DFT results

According to SevenNet-l3i5 (machine-learned potential), hexagonal GaRu3 (P63/mmc) has a volume per atom of 14 Å³ per atom.